{"formula": "BaZn₂Sb₂(100) surface", "sg": "No. 129", "case": "12.6 Å film", "xc": "r2SCAN", "surface energy per unit area [J/m2]": 0.41}
{"formula": "NbNi₂Al₃(110) surface", "sg": "No. 123", "case": "6.0 Å film", "xc": "TM", "remark": "doubtful: it includes the strain energy of another functional's geometry", "surface energy per unit area [J/m2]": 2.19}
{"formula": "ScNb2O6", "sg": "P21/c", "case": "(010) surface, 9.5 Å film", "xc": "r2SCAN", "surface energy per unit area [J/m2]": 1.03}
{"formula": "InNiSb(110) surface", "sg": "No. 216", "case": "10.9 Å film", "xc": "optB86b-vdW", "remark": "doubtful: it includes the strain energy of another functional's geometry", "surface energy per unit area [J/m2]": 0.78}
{"formula": "Mn₂ZnGa(110) surface", "sg": "No. 225", "case": "8.3 Å film", "xc": "LDA", "remark": "doubtful: it includes the strain energy of another functional's geometry", "surface energy per unit area [J/m2]": 2.06}
{"formula": "Sc₃RhNi₂Sn₃(101̄0) surface", "sg": "No. 189", "case": "6.3 Å film", "xc": "PET-OMat-S (machine-learned potential)", "surface energy per unit area [J/m2]": 1.40}
{"formula": "VPd₁₁(010) surface", "sg": "No. 65", "case": "5.8 Å film", "xc": "MACE-MPA-0 (machine-learned potential)", "surface energy per unit area [J/m2]": 1.48}
{"formula": "Hf₅RhSb₂(101) surface", "sg": "No. 140", "case": "4.9 Å film", "xc": "HSE06", "remark": "doubtful: it includes the strain energy of another functional's geometry", "surface energy per unit area [J/m2]": 1.44}